Calculated properties

| Crystal | Space group | System | Theory | Remark | Result |
|---|---|---|---|---|---|
| tetragonal magnesium hexafluorozirconate | P4/mmm, No. 123 | +2.4% biaxial strain in the (001) plane, other dimensions held | r2SCAN meta-GGA | - | strain-induced change in total energy 14.29 meV atom⁻¹; mean in-plane stress σ_∥ (positive = tensile) 5.365 GPa |
| tetragonal Pb₄MnSe₂Te₃ | I4mm, No. 107 | +2.4% biaxial strain in the (001) plane, other dimensions held | MACE-MPA-0 (machine-learned potential) | not the ground state | strain-induced change in total energy 10.73 meV atom⁻¹; mean in-plane stress σ_∥ (positive = tensile) 2.134 GPa |
| L12 titanium trialuminide | - | -0.75% biaxial strain in the (001) plane | EAM (force field) | - | strain-induced change in total energy 1.046 meV atom⁻¹; mean in-plane stress σ_∥ (positive = tensile) -1.371 GPa |
| tetragonal CaAl₂Te₄ | I422, No. 97 | +1% biaxial strain in the (110) plane | PET-OMAD-S (machine-learned potential) | - | strain-induced change in total energy 1.332 meV atom⁻¹; mean in-plane stress σ_∥ (positive = tensile) 0.686 GPa |
| monoclinic C₁₄H₄S₁₂ | P2₁, No. 4 | -2.4% uniaxial strain along [100], other dimensions held | PET-MAD-S 1.6+D3(BJ) (machine-learned potential) | - | strain-induced change in total energy 0.751 meV atom⁻¹; σ (uniaxial, tension positive) -0.704 GPa |
| monoclinic Cs₄Li₃AgTi₂Te₈ | C2, No. 5 | +1% biaxial strain in the (001) plane | PET-OMat-S (machine-learned potential) | - | strain-induced change in total energy 0.601 meV atom⁻¹; mean in-plane stress σ_∥ (positive = tensile) 0.258 GPa |
| rhombohedral arsenic(III) oxide | R3m, No. 160 | -3% uniaxial strain along [1-100] | rev-vdW-DF2 | doubtful: it relaxed to a cell whose proportions differ from the given one's by over 8% | strain-induced change in total energy 5.966 meV atom⁻¹; σ (uniaxial, tension positive) -3.364 GPa |
| orthorhombic Y₇Ni₂TeSe | Imm2, No. 44 | -0.5% uniaxial strain along [001] | HSE06 hybrid DFT | - | strain-induced change in total energy 0.122 meV atom⁻¹; σ (uniaxial, tension positive) -0.347 GPa |
| CdHgSTe | P3m1 | +0.5% biaxial strain in the (11-20) plane | DFT-LDA | - | strain-induced change in total energy 0.299 meV atom⁻¹; mean in-plane stress σ_∥ (positive = tensile) 0.347 GPa |
| tetragonal FeCo₃Al₂ | P4/mmm, No. 123 | +0.5% uniaxial strain along [001] | MACE-MPA-0 (machine-learned potential) | - | strain-induced change in total energy 0.168 meV atom⁻¹; σ (uniaxial, tension positive) 0.927 GPa |
| orthorhombic Co₅Al₇ | Amm2, No. 38 | +1.5% shear strain between [100] and [010] | MACE-MPA-0 (machine-learned potential) | - | strain-induced change in total energy 0.856 meV atom⁻¹; shear stress σ_s 1.427 GPa |
| stannite-type Cu₂HgSnSe₄ | - | +1.2% biaxial strain in the (001) plane | PET-OMAD-S (machine-learned potential) | - | strain-induced change in total energy 1.099 meV atom⁻¹; mean in-plane stress σ_∥ (positive = tensile) 0.607 GPa |
| orthorhombic SbInO₃ | Pnma, No. 62 | +3.6% shear strain between [010] and [001] | PET-OMAD-S (machine-learned potential) | - | strain-induced change in total energy 3.695 meV atom⁻¹; shear stress σ_s 2.477 GPa |
| tetradymite-type Bi₂Se₂Te | - | +1.5% biaxial strain in the (11-20) plane | GFN1-xTB (tight binding) | - | strain-induced change in total energy 2.101 meV atom⁻¹; mean in-plane stress σ_∥ (positive = tensile) 0.775 GPa |
| rhombohedral ordered In₀.₅Ga₀.₅P₀.₅Sb₀.₅ | R3m, No. 160 | +3% uniaxial strain along [11-20], other dimensions held | DFT (PBEsol) | - | strain-induced change in total energy 6.238 meV atom⁻¹; σ (uniaxial, tension positive) 2.474 GPa |
| cubic TiMo₃ | Fm3̄m, No. 225 | +2% biaxial strain in the (111) plane | MACE-MPA-0 (machine-learned potential) | - | strain-induced change in total energy 10.40 meV atom⁻¹; mean in-plane stress σ_∥ (positive = tensile) 5.337 GPa |
| Cs3Na6SbAs2O12 | I222 | +3% shear strain between [010] and [001] | DFT (PBEsol) | - | strain-induced change in total energy 0.845 meV atom⁻¹; shear stress σ_s 0.522 GPa |
| TaAs | I41md | +5.4% shear strain between [110] and [001] | HSEsol | - | strain-induced change in total energy 14.99 meV atom⁻¹; shear stress σ_s 5.643 GPa |
| tetragonal silicon disulfide | - | +2.4% shear strain between [110] and [001] | PET-MAD-S 1.6 (machine-learned potential) | - | strain-induced change in total energy 1.442 meV atom⁻¹; shear stress σ_s 0.853 GPa |
| CaWMnP2 | I-4m2 | +2% uniaxial strain along [100], other dimensions held | r2SCAN meta-GGA | doubtful | strain-induced change in total energy 2.953 meV atom⁻¹; σ (uniaxial, tension positive) 2.832 GPa |
| hexagonal SrPdCu₄ | P6̄m2, No. 187 | -0.75% biaxial strain in the (0001) plane | PET-MAD-S 1.6 (machine-learned potential) | - | strain-induced change in total energy 0.684 meV atom⁻¹; mean in-plane stress σ_∥ (positive = tensile) -0.935 GPa |
| monoclinic ordered CuSbSe₀.₇₅S₀.₂₅Te | Pm, No. 6 | -1% biaxial strain in the (001) plane | rev-vdW-DF2 | - | strain-induced change in total energy 1.653 meV atom⁻¹; mean in-plane stress σ_∥ (positive = tensile) -0.999 GPa |
| rhombohedral Ag₂CuAl₄ | R3m, No. 160 | -3% biaxial strain in the (0001) plane | EAM (force field) | doubtful: it relaxed to a cell whose proportions differ from the given one's by over 8% | strain-induced change in total energy 18.14 meV atom⁻¹; mean in-plane stress σ_∥ (positive = tensile) -6.294 GPa |
| Nb2Co7 | C2/m | +1.6% biaxial strain in the (100) plane, other dimensions held | MACE-MPA-0 (machine-learned potential) | - | strain-induced change in total energy 9.448 meV atom⁻¹; mean in-plane stress σ_∥ (positive = tensile) 7.384 GPa |